Simulation summary

Mg10Ni5Sc4O21 (magnesium nickel scandium oxide) (C2/m, no. 12)
functional: r2SCAN+U
compression modulus: 165 GPa

Mg3HgB6O13 (Cmm2)
functional: DFT-r2SCAN
compression modulus: 177 GPa

CaAs2O6 (C2/c, no. 15)
functional: DFT-r2SCAN
compression modulus: 46 GPa

cubic Laves phase YCo2 (Fd-3m, no. 227), spin polarization neglected
functional: DFT-r2SCAN
compression modulus: 145 GPa

Ba7Ca16BeBr48 (barium calcium beryllium bromide) (P31m, no. 157)
functional: DFT-r2SCAN
compression modulus: 18 GPa

BaHf2TiN4 (barium hafnium titanium nitride) (R-3m, no. 166)
functional: DFT-r2SCAN
compression modulus: 194 GPa

Sr5Mg24Ge18 (strontium magnesium germanide) (Cmmm, no. 65)
functional: DFT (LDA)
compression modulus: 54 GPa

(H3O)PbFe5(HSO4)6(SO4)6 (P1, no. 1)
functional: r2SCAN+U+rVV10
compression modulus: 24 GPa

HfPt2CdAs2 (hafnium platinum cadmium arsenide) (I-42d, no. 122)
functional: DFT-r2SCAN
compression modulus: 129 GPa

ordered CoSe0.375S1.625 (R3, no. 146)
functional: DFT-r2SCAN
compression modulus: 112 GPa

Hf3TiB8O20 (P1, no. 1)
functional: DFT-r2SCAN
compression modulus: 231 GPa

LiCo6Ge6 (lithium cobalt germanide) (P6/mmm, no. 191)
functional: DFT-r2SCAN
compression modulus: 172 GPa

AuInTe2 (gold indium telluride) (I-42d, no. 122)
functional: r2SCAN+rVV10
compression modulus: 52 GPa

defect chalcopyrite CdGa2S4
functional: r2SCAN+rVV10
compression modulus: 46 GPa

Ca2YCuS4 (calcium yttrium copper sulfide) (Pnma, no. 62)
functional: DFT-r2SCAN
compression modulus: 60 GPa

Li2MoO4 (R-3)
functional: DFT-r2SCAN
compression modulus: 47 GPa